Computed values

We ran PBEsol ΔSCF on r2SCAN+rVV10 geometries on a surface Si atom (bonded to 2 Si and 4 Ti, and to O of the adsorbate; 0.1 Å below the adsorbate-free surface's top heavy atom) beside reacted SO2 (split into 2 × O (on Si and Ti) and S (on Si and Ti)) on bare C54-phase TiSi2(001) (coverage 0.64 per nm²) (remark: its lab check passed, but had no case like this; the thin slab distorts; the surface is metastable, as it has a lower form; other products may be lower) and found that its BE(Si 2p3/2) relative to the Fermi edge with single-line experimental calibration is 100.00 eV and its Si 2p3/2 CLS relative to the substrate component is 0.84 eV.
When RuO4 on Si(100)-(2×1) where every dimer carries one NH2 on one atom and one H on the other, the NH2 always on the same side of the row (coverage 0.85 per nm², intact) is calculated with r2SCAN+rVV10 (remark: the gap nearly closes, so it's sensitive to the cell and method; at best metastable, as a reacted form is lower in r2SCAN+rVV10; a bond of the surface opens), the shortest bond from adsorbate O to surface Si is 1.72 angstrom and the largest change in Ru-O bond length on adsorption is 0.209 angstrom.
When rs-Zn0.67Mg0.33O with 4.17% Zr and 4.17% charge-compensating vacancies on the cation sites (stress-free, one quasi-random Zn28Mg16Zr2O48 cell) is calculated with DFT-r2SCAN (remark: the same calculation in r2SCAN+rVV10 missed its lab check), the relative energy (wurtzite phase = 0) is 9.8 meV per formula unit.
When perovskite BaZrO3 with Ba partly replaced by 1 Bi and 1 K in 8 formula units (lowest arrangement found, stress-free, space group Pm, pseudocubic axes a ≤ b ≤ c) is calculated with r2SCAN+rVV10 (remark: not checked against measurements; the cell is polar, so this may be a frozen ferroelectric's response; includes local shifts around the defects), the ionic polarisation (point-charge model, formal valences) is 15.6 μC/cm².
We ran DFT-HSE06 on a Ge dangling bond backed by two Si and one Ge near the interface of SiO2 on relaxed Si0.75Ge0.25(001) (1.4 Å into the Si0.75Ge0.25 from interface 1, total charge +1, reaction: Ge-H + H in a bond of the channel → bare Ge + H2) (remark: one path at one site in one model; the reactants have a lower arrangement; this method missed its lab check) and found that its barrier for the forward reaction is 0.77 eV and its energy difference between final and initial states, E_f − Ei is -0.05 eV.
We ran PBEsol ΔSCF on r2SCAN geometries on a substitutional Fe dopant (Fe_C) in cubic diamond (C) (charge 0, atom: C with 3 C at 1.51 Å and 1 Fe at 1.74 Å, 1.7 Å from the defect) (remark: such values missed their lab check; one k-point can split like atoms by about 0.3 eV) and found that its C 1s core-level binding energy shift from the defect-free crystal is -1.24 eV.
When O_i near the SiO2/4H-SiC(1-100) interface (0.1 Å into the amorphous SiO2 from interface 2, bonded to 1 C + 2 Si at charge +2, bonded to 2 Si at charge -2) is calculated with DFT-HSE06 (remark: one site in one model; a metastable level; its rebonding leaves an atom further out short of a bond; its depth differs with its charge; this method missed its lab check), the Fermi level above the 4H-SiC VBM at which charge states -1 and -2 have equal formation energy is 2.17 eV, the -1/-2 transition level below the CBM of 4H-SiC is 0.97 eV, the trap energy ET − EV for the -1/-2 transition, with respect to the a-SiO2 valence band is 4.66 eV and the trap level (-1/-2) below EC of a-SiO2 is 2.81 eV.
When TaC (No. 225) is calculated with PBEsol + non-self-consistent spin-orbit coupling on rescaled r2SCAN geometries (remark: not checked against measurements), the bulk Sharvin conductance per unit area in the [011] direction at 300 K is 1.08 ×10¹⁵ S/m².